{"formula": "MoFeGa", "sg": "P-62m", "xc": "DFT-r2SCAN", "Ga quadrupolar coupling constant CQ (absolute value) [MHz]": 30.7, "maximum gallium nuclear quadrupole resonance (NQR) frequency [MHz]": 15.5}
{"formula": "CsKMoSe4", "sg": "P21/m", "xc": "r2SCAN+rVV10", "K quadrupolar coupling constant CQ (absolute value) [MHz]": 1.74, "maximum potassium nuclear quadrupole resonance (NQR) frequency [MHz]": 0.932, "principal EFG component Vzz at the Mo site [×10²¹ V/m²]": 1.15, "Mo quadrupolar asymmetry parameter ηQ": 0.85, "Mo quadrupolar coupling constant CQ (absolute value) [MHz]": 0.612, "maximum molybdenum nuclear quadrupole resonance (NQR) frequency [MHz]": 0.166}
{"formula": "YRhSbO", "sg": "P4/nmm", "xc": "DFT-r2SCAN", "Sb quadrupolar coupling constant CQ (absolute value) [MHz]": 123, "maximum antimony nuclear quadrupole resonance (NQR) frequency [MHz]": 37.0, "principal EFG component Vzz at the O site [×10²¹ V/m²]": 0.21, "O quadrupolar asymmetry parameter ηQ": 0.00, "O quadrupolar coupling constant CQ (absolute value) [MHz]": 0.131, "maximum oxygen nuclear quadrupole resonance (NQR) frequency [MHz]": 0.039}
{"formula": "Zr3Ti2Ir3", "sg": "P63/mcm", "xc": "DFT-r2SCAN", "Ti quadrupolar coupling constant CQ (absolute value) [MHz]": 17.1, "maximum titanium nuclear quadrupole resonance (NQR) frequency [MHz]": 3.66}
{"formula": "VRh6Ge", "sg": "P4/mmm", "xc": "DFT-r2SCAN", "Ge quadrupolar coupling constant CQ (absolute value) [MHz]": 2.02, "maximum germanium nuclear quadrupole resonance (NQR) frequency [MHz]": 0.336}
{"formula": "RbCaBrCl2", "sg": "P4mm", "xc": "r2SCAN+rVV10", "Ca quadrupolar coupling constant CQ (absolute value) [MHz]": 1.38, "maximum calcium nuclear quadrupole resonance (NQR) frequency [MHz]": 0.296, "principal EFG component Vzz at the Br site [×10²¹ V/m²]": 5.99, "Br quadrupolar asymmetry parameter ηQ": 0.00, "Br quadrupolar coupling constant CQ (absolute value) [MHz]": 44.7, "maximum bromine nuclear quadrupole resonance (NQR) frequency [MHz]": 22.3}
{"formula": "AuZnAl", "sg": "Fddd", "xc": "DFT-r2SCAN", "Al quadrupolar coupling constant CQ (absolute value) [MHz]": 1.20, "maximum aluminum nuclear quadrupole resonance (NQR) frequency [MHz]": 0.327}
{"formula": "ReS2O9Cl", "sg": "P-1", "xc": "r2SCAN+rVV10", "Cl quadrupolar coupling constant CQ (absolute value) [MHz]": 34.6, "maximum chlorine nuclear quadrupole resonance (NQR) frequency [MHz]": 17.4}